Crystal & Space group & Case & Functional & Remark & Result \\
\hline
pair of neutral K atoms in vacuum & - & lowest potential curve found, separated-atom asymptote set to zero & scalar-relativistic r²SCAN & not checked against measurements & interaction potential at an internuclear distance of 1.1 Å 69.44 eV; interaction potential at an internuclear distance of 1.2 Å 50.61 eV; interaction potential at an internuclear distance of 1.3 Å 36.76 eV; interaction potential at an internuclear distance of 1.4 Å 26.85 eV; interaction potential at an internuclear distance of 1.5 Å 19.59 eV; interaction potential at an internuclear distance of 1.6 Å 14.23 eV \\
interstitial C at the asymmetric 61.9° grain boundary (1 -5 5)/(-7 -1 1) (Σ17) in bcc Mo & - & site ranked 20 of 64 from the most stable by a learned potential, 0.71 solute atoms per nm² & DFT-r2SCAN & - & smallest distance between an carbon atom and any molybdenum atom 2.05 angstrom; Bader charge qB of the C impurity -1.44 e; volume of the C solute's Voronoi cell 11.5 Å³ \\
Lu₅Pb₃ intermetallic & P6₃/mcm, No. 193 & r²SCAN geometry & DFT-HSE06 & - & (ρ₀λ)_a, constant mean free path 50.2 ×10⁻¹⁶ Ω m²; product of bulk resistivity and electron mean free path for current along c, with constant mean free path 30.9 ×10⁻¹⁶ Ω m²; constant-mean-free-path ρλ (harmonic mean over the three principal axes) 41.6 ×10⁻¹⁶ Ω m² \\
amorphous mixed oxide of indium, gallium and zinc in the atomic proportions 3:1:2 & - & O atom (bonded to 1 In, 1 Ga and 1 Zn; 3.90 Å from the defect) at interstitial H (charge +1; as a hydroxyl; nearest metals Zn at 2.3 Å, Zn at 2.3 Å, Zn at 2.5 Å, In at 2.6 Å and In at 2.7 Å) & LAK on r²SCAN geometries & such values missed their lab check; a learned potential made the glass & ¹⁷O NMR quadrupolar coupling parameter C_Q -3.80 MHz \\
reaction CrO₂Cl₂(g) + e⁻ → CrO₂Cl⁻(g) + Cl(g) & - & - & PBE0-D3(BJ)//ωB97X-D3(BJ) & not checked against measurements; the double hybrid and the other functionals disagree & reaction threshold energy from thermochemistry at 0 K -0.60 eV \\
H-free a-SiO_xC_y with 9 at.% C (cell composition Si₄₂C₁₀O₆₄) & - & reaction Si-O + NH3 → Si-NH2 + H-O of one molecule with one Si-O bond, at one 1.68 Å bond picked for a low transition state and for a low product, with the attacked Si bonded to 3 O and 1 C, and the leaving O to 2 Si at an angle of 125° to the bond, with the molecule beside it, before it reacts & r²SCAN+rVV10 & the glass is a bond-switching model & Bader charge on the attacked Si atom 3.13 e; partial charge (Bader) on the leaving O -1.62 e; Bader charge of the nitrogen from the molecule -1.36 e; Bader charge q(H) of the transferred atom 0.47 e \\
gas-phase dissociative ionization e⁻ + Sn(tBu)(NMe2) → Sn(tBu)⁺ + NMe2 + 2 e⁻ & - & - & PBE0-D3(BJ)//ωB97X-D3(BJ) & not checked against measurements & reaction threshold energy from thermochemistry at 0 K 9.02 eV \\
tetragonal P42/nmc HfO₂ with In substituting 12.5% of the cation sites and charge-compensating vacancies on 3.12% of the O sites & - & stress-free, Hf₂₈In₄O₆₂ SQS supercell, one configuration & DFT (LDA) & not checked against measurements; the tetragonal cell is distorted, and is tetragonal only on average & computed energy gap (counting any defect levels) 3.49 eV \\
amorphous Ga-Zn oxide (Ga:Zn = 1:1) & - & O atom (neighbours Zn at 1.89 Å (which has 3 O), Ga at 1.92 Å (4 O), Zn at 2.07 Å (4 O); 2.4 Å from the defect) at an O vacancy (charge +1; the missing O was bonded to 1 Ga and 2 Zn; nearest metals Zn at 1.7 Å, Ga at 1.9 Å, Zn at 2.1 Å, Ga at 3.1 Å and Ga at 3.4 Å) & DFT-r2SCAN & a learned potential made the glass; this form is never the stable one in HSE06 & Ns↑ − Ns↓ in the atom's PAW sphere 0.005 electrons; p component of the local spin magnetization in the PAW sphere 0.038 electrons \\
Rh (111), bare & - & MoCl5 adsorbed, surface cell area 0.99 nm² & r²SCAN+rVV10 & r2SCAN+rVV10's magnetism here may be an artefact & shortest molybdenum–rhodium distance, from the molecule to the surface 2.43 angstrom; shortest chlorine–rhodium distance, from the molecule to the surface 2.36 angstrom; maximum fractional increase in the molecule's Mo-Cl bond length upon adsorption 16 %; Bader charge of the adsorbate -0.73 e \\
rock salt Ga0.75Sc0.25N with compensating vacancies on 2.08% of the cation sites and compensating vacancies on 2.08% of the N sites & - & stress-free, one quasi-random Ga35Sc12N47 cell & r²SCAN+rVV10 & this method missed its lab check & energy referenced to the wurtzite polymorph 386.5 meV per formula unit \\
bixbyite In2O3 & Ia-3 & P on In's site, C2-symmetric In site, charge +2, no free-carrier scattering & PBEsol (partly with r²SCAN force constants) + T-matrix and Boltzmann transport & the same calculation in r2SCAN missed its lab check on dopants that give free carriers; the defect's scattering is probably a little low & defect concentration at which κ_latt(300 K) is 10% below its defect-free value 1.2e+19 cm^-3; defect concentration at which κ_latt(300 K) is 50% below its defect-free value 2.2e+20 cm^-3 \\
N on O's site in amorphous InGaZnO4 (cooled at 270 K/ps) & - & - & DFT-HSE06 & a learned potential made the glass; not checked against measurements, and a related check on crystals missed & standard deviation of the ε(+1/-1) transition level across defect sites 0.30 eV; site-to-site standard deviation of the charge transition level ε(+1/-1) relative to the VBM 0.28 eV \\
lutetium rhodium boride LuRh₃B₂ & P6/mmm, No. 191 & - & RPBE & not checked against measurements & total Fermi surface area, summed over both spins 23.7 Å⁻²; ⟨vF⟩ 5.92 ×10⁵ m/s; density of states at the Fermi level 0.374 states/(eV atom) \\
perovskite KNbO3 & - & (001) film at 0% biaxial strain, space group R3m & DFT-PBEsol & not checked against measurements & lowest optical phonon frequency at q = 0 (20-atom cell, no non-analytic correction) 109 1/cm; max. optical phonon freq. at Γ (20-atom cell, no NAC) 888 1/cm \\
the reaction Mo((CH3)3CN)2(NH3)* → Mo((CH3)3CN)(NH3)* + (CH3)3CN* on Mo/N-terminated β-Mo2N(001) & - & - & harmonic transition-state theory on rev-vdW-DF2 & this method missed its lab check on barriers; the program warned about an electronic state & 200 °C forward rate constant, log10(k/s⁻¹) -2.2; 300 °C forward rate constant, log10(k/s⁻¹) 0.3; 400 °C forward rate constant, log10(k/s⁻¹) 2.1; log10 of the backward rate constant in site⁻¹ s⁻¹ at 300 °C and unit coverages 4.6 \\
gas-phase ligand exchange between ScBr₃ and AlH(CH₃)₂ to form ScHBr₂ and Al(CH₃)₂Br & - & - & ωB97M-V//ωB97X-D3(BJ) & not checked against measurements & enthalpy of reaction at 298 K 43.4 kJ mol⁻¹; Gibbs free energy change for the reaction at 100 °C and 1 bar 37.6 kJ mol⁻¹; Gibbs free energy change for the reaction at 200 °C and 1 bar 35.3 kJ mol⁻¹; Gibbs free energy change for the reaction at 300 °C and 1 bar 33.0 kJ mol⁻¹; Gibbs free energy change for the reaction at 400 °C and 1 bar 30.5 kJ mol⁻¹ \\
aqueous cleavage of the Si-O bond of SiF3-OSi(CH3)3 (a cluster model of a silylated oxide or low-k film) by H3PO4 & - & microsolvated by 3 extra waters, 1 mol/L etchant, associative route & LC-ωPBE-D3(BJ)/SMD//B3LYP-D4 & this method missed its lab check; the change with temperature is unreliable & base-10 logarithm of the per-bond Eyring rate in s⁻¹ at 80 °C and an etchant concentration of 1 mol L⁻¹ 3.2; base-10 logarithm of the per-bond Eyring rate in s⁻¹ at 160 °C and an etchant concentration of 1 mol L⁻¹ 2.8 \\
amorphous Si3N4 with 4.3 NH2 and 4.3 NH per nm², carrying the product of N-H* + Ru(EtCp)(dmpd) → N-Ru(EtCp)* + Hdmpd & - & reaction Ru(EtCp)* + H2 → RuH(EtCp)* + H* (with that H on an atom that held the fragment), surface cell area 1.16 nm² & ωB97M-V//r²SCAN+rVV10 & not checked against measurements; a higher saddle may lie on the way; an unconfirmed saddle; includes a rearrangement of the surface; its edge-sharing tetrahedra may be unusually reactive; one patch of a glass that a learned potential made; the precursor's own reaction is doubtful; the reference surface relaxed to a lower form; the slab has a lower form & transition-state energy relative to the adsorbed state 0.87 eV \\
gaseous Pt(SiH3)(CH3)(cod) & - & cod: 1,5-cyclooctadiene & ωB97X-D3(BJ) & - & dipole moment μ 5.36 D \\
AlH2(N(CH3)3) adsorbed on Ir(111) & - & - & optB88-vdW//rev-vdW-DF2 & the same calculation in rev-vdW-DF2 missed its lab check & formation energy referenced to solid Al and gas-phase CH₄, NH₃ and H₂ -1.51 eV \\
w-AlN & - & sulfur–nitrogen defect pair (S_N–Nᵢ), charge 0, atom: S with 1 N at 1.67 Å and 4 Al at 2.13 to 2.65 Å, part of the defect & r²SCAN ΔSCF & such values missed their lab check, which had only other elements & S 2p BE shift referenced to the sulfur-on-nitrogen defect with charge +1 -0.62 eV; S 2p BE shift due to initial-state effects, relative to the S-on-N defect at q = +1 -0.53 eV; final-state component of the S 2p CLS (vs. S_N with q = +1) -0.09 eV \\
isolated Mn⁰–Ba⁰ atom pair & - & lowest potential curve found, separated-atom asymptote set to zero & scalar-relativistic MP2 & not checked against measurements & interaction potential at an internuclear distance of 0.9 Å 247.9 eV; interaction potential at an internuclear distance of 1 Å 152.0 eV; interaction potential at an internuclear distance of 1.1 Å 95.88 eV; interaction potential at an internuclear distance of 1.2 Å 61.44 eV; interaction potential at an internuclear distance of 1.3 Å 38.30 eV; interaction potential at an internuclear distance of 1.8 Å 4.484 eV \\
H⁻ + ZrCl₃⁺ ion-pair channel of gas-phase ZrHCl₃ under electron impact & - & - & B2GP-PLYP-D3(BJ)//ωB97X-D3(BJ) & not checked against measurements & reaction threshold energy from thermochemistry at 0 K 10.18 eV \\